Calculated properties

MoPtAu (space group Cmmm, #65), at the lattice parameters of MoPdPt
functional: DFT-r2SCAN
mean nearest-neighbor separation: 2.725 Å
mean Au-site bond distance (CN = 12): 2.790 Å

Ca2IrPtO6 (space group P-3m1), on the lattice of Ba2IrPtO6
functional: DFT-PBEsol
mean nearest-neighbor separation: 2.176 Å
mean Ca-site bond distance (CN = 6): 2.801 Å

beta-GaS (space group P63/mmc), +2.25% shear strain between [11-20] and [1-100]
functional: HSE06+D3
mean nearest-neighbor separation: 2.320 Å
shortest bond length from S to its first coordination sphere: 2.320 Å
first-shell S bond distance (max.): 2.335 Å

AlNbO4 (space group Cmcm), on the lattice of AlVO4
functional: DFT-r2SCAN
mean nearest-neighbor separation: 1.832 Å
mean Nb-site bond distance (CN = 4): 1.842 Å

Ta4ReS10 (space group Cm, #8), at the lattice parameters of Ta4ReSe10
functional: r2SCAN+rVV10
mean nearest-neighbor separation: 2.468 Å
mean S-site bond distance (CN = 3): 2.485 Å

Al4SnSiTe2 (space group I-4, #82), at the lattice parameters of Al4SnSiSe2
functional: DFT-HSE06
mean nearest-neighbor separation: 2.447 Å
mean Te-site bond distance (CN = 4): 2.635 Å

cubic CsPbCl3 (space group Pm-3m), +1% biaxial strain in the (001) plane, other dimensions held
functional: DFT-r2SCAN
mean nearest-neighbor separation: 3.084 Å
shortest bond length from Cl to its first coordination sphere: 2.833 Å
first-shell Cl bond distance (max.): 2.862 Å

HfZr2TiO8 (space group C222, #21), +3% biaxial strain in (010), no Poisson relaxation
functional: DFT-PBEsol
mean nearest-neighbor separation: 2.048 Å
shortest bond length from O to its first coordination sphere: 2.020 Å
first-shell O bond distance (max.): 2.166 Å

Ge3Si2C (space group Cm), +2% biaxial strain in the (001) plane, other dimensions held
functional: DFT-r2SCAN
mean nearest-neighbor separation: 2.163 Å
shortest bond length from C to its first coordination sphere: 2.032 Å
first-shell C bond distance (max.): 2.098 Å

RuCo (space group Pmma), on the lattice of RuIr
functional: DFT-r2SCAN
mean nearest-neighbor separation: 2.595 Å
mean Co-site bond distance (CN = 12): 2.700 Å

TiNi3Si2 (space group C2/m), on the lattice of ZrNi3Si2
functional: DFT-r2SCAN
mean nearest-neighbor separation: 2.320 Å
average Ti-site bond length (first coordination sphere): 2.931 Å

In3GaSe3S (space group Cm, #8), +2% biaxial strain in (100), no Poisson relaxation
functional: HSE06+D3
mean nearest-neighbor separation: 2.548 Å
shortest bond length from Se to its first coordination sphere: 2.479 Å
first-shell Se bond distance (max.): 2.673 Å

Mg4Sc6HfZr (space group I4/mmm, #139), +2% biaxial strain in (001), no Poisson relaxation
functional: DFT-r2SCAN
mean nearest-neighbor separation: 3.204 Å
shortest bond length from Mg to its first coordination sphere: 3.221 Å
first-shell Mg bond distance (max.): 3.326 Å

KNaMnCl6 (space group C2), spins up-up-down
functional: DFT-PBEsol
mean nearest-neighbor separation: 2.412 Å

Ir7Pd2 (space group P-31m), on the lattice of Ir7Ni2
functional: DFT-PBEsol
mean nearest-neighbor separation: 2.637 Å
mean Pd-site bond distance (CN = 12): 2.672 Å

VTe (vanadium monotelluride) (space group Cmcm, #63), +2% biaxial strain in (001), no Poisson relaxation
functional: DFT-PBEsol
mean nearest-neighbor separation: 2.776 Å
shortest bond length from V to its first coordination sphere: 2.742 Å
first-shell V bond distance (max.): 2.814 Å

GdLuO3 (space group P6_3/mmc, #194), at the lattice parameters of GdScO3
functional: DFT-PBEsol
mean nearest-neighbor separation: 2.130 Å
mean Lu-site bond distance (CN = 5): 2.089 Å

Al5PAs4 (space group R-3m, #166), uniaxially strained by +3.6% along [0001], zero transverse strain
functional: DFT-r2SCAN
mean nearest-neighbor separation: 2.621 Å
shortest bond length from As to its first coordination sphere: 2.637 Å
first-shell As bond distance (max.): 2.682 Å

Cd2SSe (space group P3m1), +1.12% shear strain between [11-20] and [1-100]
functional: DFT-r2SCAN
mean nearest-neighbor separation: 2.585 Å
shortest bond length from S to its first coordination sphere: 2.550 Å
first-shell S bond distance (max.): 2.576 Å

CrPt3 (space group P6_3/mmc, #194), +−+− spin arrangement
functional: DFT-PBEsol
mean nearest-neighbor separation: 2.707 Å

Ca2SbI (space group P3m1, #156), at the lattice parameters of Ca2BiI
functional: DFT-PBEsol
mean nearest-neighbor separation: 3.108 Å
mean Sb-site bond distance (CN = 6): 3.113 Å

Zr3PtPdNiCd3 (space group P-62m, #189), at the lattice parameters of Zr3PtPdNiAl3
functional: DFT-r2SCAN
mean nearest-neighbor separation: 2.640 Å
mean Cd-site bond distance (CN = 12): 2.905 Å

AlGaN2 (space group P3m1, #156), uniaxially strained by +2.4% along [11-20], zero transverse strain
functional: DFT-HSE06
mean nearest-neighbor separation: 1.914 Å
shortest bond length from Ga to its first coordination sphere: 1.936 Å
first-shell Ga bond distance (max.): 1.966 Å

Ti3Al (space group Pm-3n), on the lattice of V3Al
functional: DFT-r2SCAN
mean nearest-neighbor separation: 2.462 Å
mean Ti-site bond distance (CN = 14): 2.779 Å

CdMoN2 (space group P6_3mc, #186), at the lattice parameters of ZnMoN2
functional: DFT-r2SCAN
mean nearest-neighbor separation: 1.997 Å
mean Cd-site bond distance (CN = 4): 2.150 Å

alpha-quartz silicon(IV) oxide, [0001], [11-20] shear strain component = +1.5%
functional: DFT-HSE06
mean nearest-neighbor separation: 1.609 Å
shortest bond length from Si to its first coordination sphere: 1.607 Å
first-shell Si bond distance (max.): 1.614 Å

cubic BaTiO3 (space group Pm-3m), +4.5% shear strain between [001] and [110]
functional: DFT-PBEsol
mean nearest-neighbor separation: 2.142 Å
shortest bond length from Ba to its first coordination sphere: 2.764 Å
first-shell Ba bond distance (max.): 2.853 Å

Sn3HfSSe7 (space group Cm, #8), uniaxially strained by +1% along [010], zero transverse strain
functional: r2SCAN+rVV10
mean nearest-neighbor separation: 2.671 Å
shortest bond length from Sn to its first coordination sphere: 2.679 Å
first-shell Sn bond distance (max.): 2.765 Å

Ca2ZnSb2 (space group C2/m), +2% biaxial strain in the (010) plane, other dimensions held
functional: DFT-r2SCAN
mean nearest-neighbor separation: 2.895 Å
shortest bond length from Zn to its first coordination sphere: 2.689 Å
first-shell Zn bond distance (max.): 3.147 Å

FeCoSi (space group P6_3/mmc, #194), at the lattice parameters of FeCoGa
functional: DFT-PBEsol
mean nearest-neighbor separation: 2.374 Å
mean Si-site bond distance (CN = 11): 2.522 Å

γ′-NbCo3, uniaxially strained by +1.6% along [001], zero transverse strain
functional: DFT-r2SCAN
mean nearest-neighbor separation: 2.546 Å
shortest bond length from Nb to its first coordination sphere: 2.546 Å
first-shell Nb bond distance (max.): 2.567 Å

AlB2-type vanadium diboride (space group P6/mmm, #191), at the lattice parameters of MnB2
functional: DFT-PBEsol
mean nearest-neighbor separation: 1.899 Å
mean V-site bond distance (CN = 12): 2.247 Å